DFT results

Crystal; Space group; System; Functional; Remark; Result
elementary step (CH₃)₂NNH₂* → N(CH₃)₂* + NH₂* on the Ru(0001) surface precovered by para-cymene (0.6 per nm²); -; 1.59 nm² cell, cymene: p-cymene; rev-vdW-DF2; this method missed its lab check on clean surfaces' barriers; activation barrier from the adsorbed reactant 0.35 eV
β-gallia; C2/m, monoclinic; V_Ga–Hf_Ga center, 4-fold O-coordinated Ga site (mean distance 1.84 Å) and 4-fold O-coordinated Ga site (mean distance 1.84 Å), total magnetic moment 1 μB for q = -1 and 0 μB for q = -2, metastable configuration for q = -2; HISS; "it has rearranged away from the named sites; one charge is never the lowest (negative U); the host also self-traps holes; such barriers missed their lab check, and real ones can be far lower"; Marcus capture barrier (hole capture at charge -2) 0.37 eV
Ge atom inserted into amorphous ZrB₂; -; starting positions at the largest voids, after relaxation, mean over sites; RPBE on r2SCAN geometries; "the same calculation in r2SCAN missed its lab check; a learned potential made the glass; single hops understate the barrier to diffusion"; "barrier of the easiest single hop 1.74 eV; solution energy at the easiest hop's saddle (against bulk Ge) 2.70 eV"
interstitial H near the Ge(001)/GeO₂ interface; -; d = 7.7 Å into Ge from interface 2, 2-fold Ge coordination for q = +1, 1-fold for q = -1; HSE06; "one site in one model; a metastable level; its depth differs with its charge; this method missed its lab check; includes rebonding"; "vertical level above valence band of Ge (charge -1 to 0) -0.04 eV; relaxation energy after the vertical transition (charge -1 to 0) 0.26 eV; mass-weighted displacement ΔQ between the charge states (0/-1) 8.8 amu^½ Å"
Ta(NMe2)5 adsorbed on chlorinated monoclinic HfO2(-111), with 2.3 terminal Cl and 6.9 bridging Cl per nm²; -; non-dissociative adsorption, θ = 0.76 nm⁻²; RPBE-D3//r2SCAN+rVV10; not checked against measurements; adsorption energy (negative if bound) -0.73 eV
monoclinic ZrO2; P21/c; Ga on Zr's site next to N on O's site, charge -1, spin 1/2, on the O site with 3 Zr at a mean 2.09 Å, about C1 symmetry, nucleus: Ga with 5 O at 1.93 to 2.16 Å and 1 N at 1.98 Å, part of the defect, 1.98 Å from the atom with the most spin; r2SCAN on HSE06 geometries; this charge is never the stable one; "quadrupole coupling eQVzz/h of ⁶⁹Ga -17.5 MHz; net spin on the atom (in its Voronoi cell) -0.007 electrons"
alpha-aluminium oxide; R3̄c, rhombohedral; Rh_Al, charge -3, spin 1/2, about C1 symmetry, nucleus: O with 3 Al at 1.78 to 1.88 Å, 2.56 Å from the atom with the most spin; HSE06; this charge is never the stable one; "principal ¹⁷O hyperfine value (smallest in size) -13.8 MHz; principal ¹⁷O hyperfine value (middle in size) -13.9 MHz; principal ¹⁷O hyperfine value (largest in size) -23.7 MHz; core-polarization part of the isotropic ¹⁷O hyperfine coupling 2.12 MHz"
α-quartz silicon dioxide; P3₂21, trigonal; Naᵢ–C_Si center, charge 0, spin 1/2, about C1 symmetry, nucleus: O with 1 C at 1.38 Å, 1 Si at 1.65 Å and 1 Na at 2.28 Å, 1.38 Å from the atom with the most spin; r2SCAN on HSE06 geometries; in a test radical the isotropic part was over 25% off the all-electron value; "isotropic ¹⁷O hyperfine coupling a -20.0 MHz; axial ¹⁷O hyperfine coupling b (A∥ = a + 2b) -15.4 MHz"
HfSiO4; I41/amd; Y on Hf's site next to a vacancy of O, charge 0, spin 1/2, about Cs symmetry; PBEsol on HSE06 geometries; this charge is never the stable one; "net spin on all the Hf atoms 0.07 electrons; net spin on all the O atoms 0.34 electrons; net spin on all the Si atoms 0.52 electrons; net spin on all the Y atoms 0.07 electrons"
Al₂SiO₅/GaN(0001) stack; -; "Ga atom (bonded to 1 H at 1.83 Å and 4 N at 1.96 to 2.02 Å; bonded to the added H; 4.2 Å into the GaN from the interface at the N face (000-1) of GaN) at interstitial H (charge -1; 4.9 Å into the GaN from the interface at the N face (000-1) of GaN) in a stack"; PBEsol ΔSCF on HSE06 geometries; "atoms' shifts narrowly missed their lab check; one small model of the interface"; "core-level Ga 2p binding-energy shift (relative to the mean line inside the GaN without the defect) -0.62 eV; initial-state part of the Ga 2p shift (relative to the mean line inside the GaN without the defect) -0.63 eV; final-state (screening) part of the Ga 2p shift (relative to the mean line inside the GaN without the defect) 0.01 eV"
GaP; F-43m; interstitial Li at the intrinsic stacking fault on (111), charge +1; PBEsol on rescaled r2SCAN geometries (VASP); "not checked against measurements; uncertain by about 0.005 eV from the potential step across the fault"; "segregation energy (on the lowest site in the fault, negative if bound, from the side of the polar fault on which the guest's energy is lower) -0.027 eV; segregation energy (on the site near the fault that is lowest in r2SCAN, but not in this method, negative if bound, from the side of the polar fault on which the guest's energy is lower) -0.011 eV"
orthorhombic Hf0.5Zr0.5O2 between W(001) electrodes; -; "Zr atom (bonded to 5 O at 2.03 to 2.33 Å and 1 H at 2.11 Å; bonded to the added H; 3.0 Å into the orthorhombic Hf0.5Zr0.5O2 from the electrode's outer plane that the polarization points away from) at interstitial H (1.5 Å into the orthorhombic Hf0.5Zr0.5O2 from the electrode's outer plane that the polarization points away from) in a stack"; PBEsol ΔSCF on r2SCAN geometries; "atoms' shifts narrowly missed their lab check; one small model of the interface; a final state screened by an electron from the metal, up to 1 eV under the poorly screened one; the oxide's binding energies are probably too high"; difference of the Zr 3d binding energy from that of gaseous ZrF4 (the solid's counted from the Fermi level, and the gas's from the vacuum level) -9.50 eV
dissociation of adsorbed Ti(CH₃)Cl₃ into adsorbed Ti(CH₃)Cl₂ and Cl on the N/Ti-terminated TiN(100) surface; -; -; rev-vdW-DF2; this method puts whole depositions too far uphill; reaction energy (each species adsorbed separately) 0.88 eV
a-InGaZnO₄ model prepared by cooling at 270 K/ps; -; "In atom (neighbours O at 2.11, 2.18, 2.20, 2.21, 2.33 and 2.49 Å; nearest metal Ga at 3.11 Å; 4.25 Å from the defect) at an O vacancy holding one H (charge 0; as H on metal; the missing O was bonded to 2 In and 1 Ga; nearest metals Ga at 1.9 Å, In at 2.3 Å, Zn at 2.7 Å, In at 2.7 Å and In at 3.6 Å)"; r2SCAN; "a learned potential made the glass; it may ionize in a larger cell; this form is never the stable one in HSE06"; "net s spin on the atom (in its PAW sphere) 0.007 electrons; net p spin on the atom (in its PAW sphere) 0.002 electrons; net d spin on the atom (in its PAW sphere) 0.000 electrons"
amorphous Ga-Zn mixed oxide with a molar Ga-to-Zn ratio of 1:2; -; O atom (bonded to 4 Zn at 1.93 to 2.04 Å), melt-quench model no. 5, without defects; HSE06 on r2SCAN geometries; "such values missed their lab check; a learned potential made the glass"; quadrupole coupling C_Q of ¹⁷O 3.48 MHz
O_i in a-In-Ga-O (In:Ga = 3:1); -; where, in charge state 0, a peroxide bond joins an O lying 2.11 and 2.13 Å from two In atoms to an O lying 2.12 Å from In and 2.14 Å from Ga; HISS; "a learned potential made the glass; not checked against measurements, and a related check on crystals missed; a single hole may be bound too weakly; one site in one model; includes a lasting rearrangement of the glass"; "transition level below conduction band (0/-1) 1.05 eV; transition level below conduction band (-1/-2) 1.58 eV; transition level above valence band (0/-1) 2.14 eV; transition level above valence band (-1/-2) 1.61 eV"
Ni atom inserted into amorphous Y₂O₃; -; total charge +2, EF halfway between the band edges, sample mean over cells with the metal at each cell's lowest-energy site; r2SCAN+rVV10 on r2SCAN geometries; "not checked against measurements; a learned potential made the glass; the glass settled further in some cells"; "solution energy (against bulk Ni) 1.17 eV; solution energy (against a free Ni atom) -3.68 eV"
SiH₄* dissociation to SiH₃* + H* on I/Mo(110) with 6.2 I atoms/nm²; -; 1.12 nm² surface supercell; harmonic transition-state theory on optB88-vdW//rev-vdW-DF2; "the same calculation in rev-vdW-DF2 missed its lab check on clean surfaces' barriers; any barrier to entering the layer is left out; the saddle is mainly another motion than the bond's breaking"; log10 of the reaction probability per collision from the gas (300 °C, if the layer doesn't block it) -2.7
C2H6 adsorbed on bare In0.5Ga0.5As(110); -; coverage 0.69 per nm², intact; r2SCAN+rVV10; the alloy is an ordered stand-in; "net Bader charge on the adsorbate -0.02 e; vacuum level shift on adsorption -0.16 eV"
amorphous 3:2:1 indium-gallium-zinc oxide; -; O atom (bonded to 2 In and 1 Ga at 1.85 to 2.15 Å), melt-quench model no. 7, without defects; HSE06 on r2SCAN geometries; "such values missed their lab check; a learned potential made the glass"; quadrupole coupling C_Q of ¹⁷O 5.93 MHz
amorphous In-Zn mixed oxide with a molar In-to-Zn ratio of 2:1; -; "Zn atom (bonded to 5 O; 3.78 Å from the defect) at interstitial H (charge +1; as a hydroxyl; nearest metals Zn at 2.3 Å, Zn at 2.4 Å, In at 2.7 Å, Zn at 2.9 Å and In at 2.9 Å)"; LAK on r2SCAN geometries; "such values missed their lab check; a learned potential made the glass"; quadrupole coupling C_Q of ⁶⁷Zn -18.9 MHz
aqueous cleavage of the Hf-N bond of Hf(NH2)3-NHHf(NH2)3 (a cluster model of a nitrogen-rich nitride of Hf) by OH⁻; -; hydrolysis in 1 M etchant with 3 extra explicit solvent waters; ωB97M-V/SMD//B3LYP-D4; "this method missed its lab check; the metal has fewer neighbors than in many solids, so may react far more easily than its film; the metal may hold too few waters; ωB97M-V's barriers on metals are below measured ones; forms with a further bridge, which can be much lower, were left out"; "gas-phase electronic part of the Gibbs energy barrier at 25 °C 119.9 kJ/mol; continuum solvation part of the Gibbs energy barrier at 25 °C -70.5 kJ/mol; zero-point part of the Gibbs energy barrier at 25 °C 8.5 kJ/mol; entropic (-TΔS) part of the Gibbs energy barrier at 25 °C 5.0 kJ/mol"
Al₂SbAs; P4̄m2, tetragonal; Niᵢ, ordered phase of the alloy, optimal growth conditions for incorporation, Ni chemical potential -0.86 eV relative to its elemental reference; r2SCAN+rVV10 with HSE06 band edges; "a lower state may be missing; not checked against measurements"; "formation energy with Fermi level at valence band top (charge +2) 1.73 eV; formation energy with Fermi level at valence band top (charge +1) 1.73 eV; formation energy with Fermi level at valence band top (charge 0) 2.04 eV; formation energy with Fermi level at valence band top (charge -1) 3.80 eV; formation energy with Fermi level at valence band top (charge -2) 5.32 eV; formation energy with Fermi level in mid gap 2.04 eV"
amorphous 1:4:1 indium-gallium-zinc oxide; -; "O atom (bonded to 2 Ga and 1 Zn; 3.00 Å from the defect) (the lower in coupling of 2 such) at an O vacancy holding one H (charge +1; as H on metal; the missing O was bonded to 1 In, 2 Ga and 1 Zn; nearest metals Ga at 1.8 Å, In at 2.3 Å, Ga at 2.8 Å, Zn at 2.9 Å and Zn at 3.2 Å)"; HSE06 on r2SCAN geometries; "such values missed their lab check; a learned potential made the glass"; quadrupole coupling C_Q of ¹⁷O 5.14 MHz